Simulation summary

Within HSE, Cu6Hg3As4S12 (space group #146) is found to have a calculated band gap of 1.53 eV.
Zr2NiCuInSn (space group R3m) was studied in LDA, where its net magnetic moment equals 0.00 μB per atom.
Within r²SCAN, Be2GeSiN4 (010) (space group #31) is found to have an ionization potential of 6.55 eV.
Within r²SCAN, CePt8 (space group P-31m) is found to have a volume of 16.4 Å³ per atom.
Within r²SCAN+rVV10, SrCN2 (space group #205) is found to have a bulk modulus of 61 GPa.
Ba2Al9 (space group #63) was studied in revTPSS, where its formation energy equals -0.18 eV per atom.
MnN (space group #5) was studied in r²SCAN, where its largest atomic moment equals 3.43 μB, its magnetisation equals 0.10 T, its size of the spin polarisation at Fermi level equals 10 % and its lead of parallel spins over the best other order equals -129 meV per magnetic atom. Experimentally, MnN (θ, tetragonally distorted rocksalt, I4/mmm) has an ordered moment of 3.3 μB (for Mn, 298 K, neutron powder diffraction).
Within r²SCAN+rVV10, Cs2CuTaSe4 (space group Pmmn) is found to have a formation energy of -1.16 eV per atom.